First-principles data

* antifluorite sodium selenide, +1% strain applied along the [001] axis: DFT (PBE) lowest optical phonon at the zone centre (negative if imaginary) 152.6 cm⁻¹, mean electronic relative permittivity 3.909